crystal; symmetry; system; functional; remark; result
SnIn5Cu2Ni; P3m1, no. 156; -; r2SCAN; +0.47 eV on another face; r2SCAN adsorption energy difference (COOH minus HCOO) 0.88 eV
Al2ZnSiN4; I-42m, no. 121; -; HSE06; -; calculated E_gap 4.5 eV
Ru4PrBaSi2As2; P4/mmm, no. 123; -; r2SCAN; -; "G 59 GPa; Young modulus 148 GPa"
Be4PoSe3; P3m1, no. 156; interstitial hydrogen; a hydrogen-like model (on r²SCAN+rVV10's band mass); a hydrogen-like estimate; "acceptor CTL w.r.t. VBM 0.09 eV; deepest defect transition level, from the nearer of the VBM and CBM 0.09 eV"
HoNaGe2Te4; R-3m, no. 166; -; HSE06; 4f levels left out; calculated E_gap 1.3 eV
Al3Zn2Cd2Cu3Te8Se2; C2, no. 5; -; r2SCAN; -; volume 28 Å³ per atom
Zn2Li5N3; R-3m, no. 166; -; r²SCANh; -; formation enthalpy -0.4 eV atom⁻¹
SiTeSe; Cc, no. 9; -; r²SCAN+rVV10; -; K_0 23 GPa